[PBE] ScAlN2 (space group P3m1), (11-20) surface, 5.0 Å film: mean distance to the nearest neighbour = 1.900 Å, distance between the film's outermost nuclei = 3.484 Å, shortest distance between two atoms = 1.820 Å
[rigid-ion Morse (force field)] Mg2TiSnO6 (space group #146): bulk modulus = 156 GPa
[LDA] Co3Pt2Cu3Al8 (space group #25): density of states within about 0.4 eV of the Fermi level = 0.417 states/eV per atom, spin polarisation near the Fermi level = 0.43 %, largest spin moment on one atom = 0.263 μB
[PET-MAD-S 1.6 (machine-learned potential)] TaNbSe3 (space group #11), (010) surface plane, 5.2 Å thin film: surface energy = 0.82 J/m²
[PBE0@PBE] Al2GaP2As (space group #156), (11-20) surface plane, 3.9 Å thin film: ionization potential = 6.56 eV
[rVV10] WSeTe (space group #186), two-dimensional crystal, 2-layer slab (remark: doubtful): ionization potential = 5.42 eV
[HSE06] GaBP2 (space group #156): calculated band gap = 1.00 eV
[PBE+D3(BJ)] Hf3ZrS3Se5 (space group #156), Hf-site Ta (site 3 of 3), substituted fraction x = 1/9 (remark: doubtful: the moment doesn't fit the electron count, so bands are partly filled on this k-mesh): net spin moment of the cell = 0.586 μB, largest spin moment on one atom = 0.207 μB
[PBE] lacunar spinel GaTa4Se8, Ta-site Nb, Nb doping level: 25% (remark: doubtful): density of states within about 0.4 eV of the Fermi level = 0.404 states/eV per atom
[PBE] InBP2 (space group #160), (11-20) surface plane, 3.7 Å thin film: mean distance to the nearest neighbour = 2.051 Å, distance between the film's outermost nuclei = 2.701 Å, shortest distance between two atoms = 1.874 Å
[r2SCAN] YTaO4 (space group #4), neutral Y vacancy defect, vs. pure elements, 24 atoms/cell (remark: doubtful: it includes the strain energy of another functional's geometry): defect formation energy = 13.25 eV
[PBEsol] In2AlP3 (space group #156), neutral P vacancy defect (next to 3 Al and 1 In), vs. pure elements, 24 atoms/cell (remark: doubtful: it includes the strain energy of another functional's geometry): defect formation energy = 3.38 eV